When kotulskite (palladium monotelluride) is calculated with r2SCAN+rVV10 (remark: with most of the surface rearranged), the elongation ratio of the Wulff shape is 1.17, the flatness of the equilibrium crystal habit is 1, the average surface energy of the equilibrium crystal shape is 0.651 J/m², the formation energy at a particle size of 5 nm is -0.249 eV atom⁻¹ and the Wulff shape sphericity Ψ is 0.93. We ran r²SCAN on Sn₂SiO₆ (space group No. 15) and found that its elongation ratio of the Wulff shape is 2.57, its flatness of the equilibrium crystal habit is 1.14, its dominant facet family's share of the equilibrium crystal shape (ECS) area is 59 %, its average surface energy of the equilibrium crystal shape is 0.562 J/m², its formation energy at a particle size of 5 nm is -1.897 eV atom⁻¹ and its Wulff shape sphericity Ψ is 0.76. When magnesium metaborate (MgB₂O₄) (space group No. 60) is calculated with r²SCAN, the elongation ratio of the Wulff shape is 1.292, the flatness of the equilibrium crystal habit is 1.52 and the formation energy at a particle size of 5 nm is -2.635 eV atom⁻¹. We ran r²SCAN on LiCu₂P₂ (space group No. 139) and found that its elongation ratio of the Wulff shape is 1.12, its flatness of the equilibrium crystal habit is 1, its dominant facet family's share of the equilibrium crystal shape (ECS) area is 61 %, its average surface energy of the equilibrium crystal shape is 0.73 J/m², its formation energy at a particle size of 5 nm is -0.301 eV atom⁻¹ and its Wulff shape sphericity Ψ is 0.92. When Hf3ZrO (space group Cm) is calculated with r²SCAN, the elongation ratio of the Wulff shape is 1.02, the flatness of the equilibrium crystal habit is 1.033, the dominant facet family's share of the equilibrium crystal shape (ECS) area is 20 %, the average surface energy of the equilibrium crystal shape is 1.92 J/m², the formation energy at a particle size of 5 nm is -0.859 eV atom⁻¹ and the Wulff shape sphericity Ψ is 0.94. When Sc₁₀In₃Te₃ (space group No. 189) is calculated with r2SCAN+rVV10, the elongation ratio of the Wulff shape is 1, the flatness of the equilibrium crystal habit is 1.15, the dominant facet family's share of the equilibrium crystal shape (ECS) area is 42 %, the average surface energy of the equilibrium crystal shape is 1.177 J/m², the formation energy at a particle size of 5 nm is -0.549 eV atom⁻¹ and the Wulff shape sphericity Ψ is 0.94. We ran r2SCAN+rVV10 on Y₄C₂Cl₅ (space group No. 12) and found that its elongation ratio of the Wulff shape is 1.87, its flatness of the equilibrium crystal habit is 1.207, its dominant facet family's share of the equilibrium crystal shape (ECS) area is 39 %, its average surface energy of the equilibrium crystal shape is 0.49 J/m², its formation energy at a particle size of 5 nm is -1.824 eV atom⁻¹ and its Wulff shape sphericity Ψ is 0.82. We ran r²SCAN on Mg₃Au (space group No. 185) and found that its elongation ratio of the Wulff shape is 1.06, its flatness of the equilibrium crystal habit is 1, its average surface energy of the equilibrium crystal shape is 0.99 J/m², its formation energy at a particle size of 5 nm is -0.288 eV atom⁻¹ and its Wulff shape sphericity Ψ is 0.98. When Y₅Sb₃ (space group No. 193) is calculated with r2SCAN+rVV10, the elongation ratio of the Wulff shape is 1, the flatness of the equilibrium crystal habit is 1.06, the dominant facet family's share of the equilibrium crystal shape (ECS) area is 39 %, the average surface energy of the equilibrium crystal shape is 1.106 J/m², the formation energy at a particle size of 5 nm is -0.880 eV atom⁻¹ and the Wulff shape sphericity Ψ is 0.96. When enargite-type Cu₃SbS₄ is calculated with r2SCAN+rVV10, the elongation ratio of the Wulff shape is 1.26, the flatness of the equilibrium crystal habit is 1.06, the average surface energy of the equilibrium crystal shape is 0.46 J/m², the formation energy at a particle size of 5 nm is -0.231 eV atom⁻¹ and the Wulff shape sphericity Ψ is 0.91. We ran r2SCAN+rVV10 on ZnGa₂SiAs₄ (space group No. 121) and found that its elongation ratio of the Wulff shape is 1.04, its flatness of the equilibrium crystal habit is 1, its dominant facet family's share of the equilibrium crystal shape (ECS) area is 51 %, its average surface energy of the equilibrium crystal shape is 0.924 J/m², its formation energy at a particle size of 5 nm is -0.193 eV atom⁻¹ and its Wulff shape sphericity Ψ is 0.94. We ran r²SCAN on infinite-layer LaNiO₂ and found that its elongation ratio of the Wulff shape is 1, its flatness of the equilibrium crystal habit is 1.29, its dominant facet family's share of the equilibrium crystal shape (ECS) area is 36.2 %, its average surface energy of the equilibrium crystal shape is 1.19 J/m², its formation energy at a particle size of 5 nm is -2.329 eV atom⁻¹ and its Wulff shape sphericity Ψ is 0.95. We ran r²SCAN on Fe₅Sn (space group No. 164) and found that its elongation ratio of the Wulff shape is 1, its flatness of the equilibrium crystal habit is 1.07, its dominant facet family's share of the equilibrium crystal shape (ECS) area is 26 %, its average surface energy of the equilibrium crystal shape is 1.82 J/m², its formation energy at a particle size of 5 nm is 0.233 eV atom⁻¹ and its Wulff shape sphericity Ψ is 0.97. We ran r²SCAN on CaAlB₄ (space group No. 65) and found that its elongation ratio of the Wulff shape is 1.01, its flatness of the equilibrium crystal habit is 1.39, its dominant facet family's share of the equilibrium crystal shape (ECS) area is 39 %, its average surface energy of the equilibrium crystal shape is 1.842 J/m², its formation energy at a particle size of 5 nm is -0.195 eV atom⁻¹ and its Wulff shape sphericity Ψ is 0.92. We ran r²SCAN on CaCu5 (space group P6/mmm) and found that its elongation ratio of the Wulff shape is 1.13, its flatness of the equilibrium crystal habit is 1, its dominant facet family's share of the equilibrium crystal shape (ECS) area is 35 %, its average surface energy of the equilibrium crystal shape is 1.33 J/m², its formation energy at a particle size of 5 nm is 0.037 eV atom⁻¹ and its Wulff shape sphericity Ψ is 0.96. When FeIr8 (space group I4/mmm) is calculated with r²SCAN, the elongation ratio of the Wulff shape is 1, the flatness of the equilibrium crystal habit is 1.01, the dominant facet family's share of the equilibrium crystal shape (ECS) area is 62 %, the average surface energy of the equilibrium crystal shape is 2.592 J/m², the formation energy at a particle size of 5 nm is 0.268 eV atom⁻¹ and the Wulff shape sphericity Ψ is 0.93. We ran r2SCAN+rVV10 on rubidium cadmium trichloride (RbCdCl₃) (space group No. 62) and found that its elongation ratio of the Wulff shape is 1.184, its flatness of the equilibrium crystal habit is 1.06, its dominant facet family's share of the equilibrium crystal shape (ECS) area is 24 %, its average surface energy of the equilibrium crystal shape is 0.30 J/m², its formation energy at a particle size of 5 nm is -1.757 eV atom⁻¹ and its Wulff shape sphericity Ψ is 0.93. When Sr₆Sb₃O₂ (space group No. 139) is calculated with r2SCAN+rVV10, the elongation ratio of the Wulff shape is 1, the flatness of the equilibrium crystal habit is 1.458, the dominant facet family's share of the equilibrium crystal shape (ECS) area is 39 %, the average surface energy of the equilibrium crystal shape is 0.61 J/m², the formation energy at a particle size of 5 nm is -1.714 eV atom⁻¹ and the Wulff shape sphericity Ψ is 0.89. We ran r²SCAN on HfNbSn (space group I4/mmm) and found that its elongation ratio of the Wulff shape is 1, its flatness of the equilibrium crystal habit is 1.34, its dominant facet family's share of the equilibrium crystal shape (ECS) area is 48.1 %, its average surface energy of the equilibrium crystal shape is 1.54 J/m², its formation energy at a particle size of 5 nm is -0.080 eV atom⁻¹ and its Wulff shape sphericity Ψ is 0.89. We ran r²SCAN on Pd5Al3 (space group Pbam) and found that its elongation ratio of the Wulff shape is 1.04, its flatness of the equilibrium crystal habit is 1.021, its dominant facet family's share of the equilibrium crystal shape (ECS) area is 28 %, its average surface energy of the equilibrium crystal shape is 1.61 J/m², its formation energy at a particle size of 5 nm is -0.671 eV atom⁻¹ and its Wulff shape sphericity Ψ is 0.95. We ran r²SCAN on Ta7Mo5 (space group Cmmm) and found that its elongation ratio of the Wulff shape is 1.01, its flatness of the equilibrium crystal habit is 1.01, its dominant facet family's share of the equilibrium crystal shape (ECS) area is 25 %, its average surface energy of the equilibrium crystal shape is 2.91 J/m², its formation energy at a particle size of 5 nm is 0.267 eV atom⁻¹ and its Wulff shape sphericity Ψ is 0.95. We ran r2SCAN+rVV10 on tiemannite (mercuric selenide) and found that its elongation ratio of the Wulff shape is 1, its flatness of the equilibrium crystal habit is 1, its dominant facet family's share of the equilibrium crystal shape (ECS) area is 54 %, its average surface energy of the equilibrium crystal shape is 0.28 J/m², its formation energy at a particle size of 5 nm is -0.164 eV atom⁻¹ and its Wulff shape sphericity Ψ is 0.938. When aluminium monosulfide (AlS) (space group No. 194) is calculated with r2SCAN+rVV10, the elongation ratio of the Wulff shape is 1, the flatness of the equilibrium crystal habit is 7.16, the dominant facet family's share of the equilibrium crystal shape (ECS) area is 75 %, the average surface energy of the equilibrium crystal shape is 0.30 J/m², the formation energy at a particle size of 5 nm is -0.919 eV atom⁻¹ and the Wulff shape sphericity Ψ is 0.53. When Zr5Si4 (space group P41212) is calculated with r²SCAN, the elongation ratio of the Wulff shape is 1.03, the flatness of the equilibrium crystal habit is 1, the dominant facet family's share of the equilibrium crystal shape (ECS) area is 30 %, the average surface energy of the equilibrium crystal shape is 1.95 J/m², the formation energy at a particle size of 5 nm is -0.673 eV atom⁻¹ and the Wulff shape sphericity Ψ is 0.97.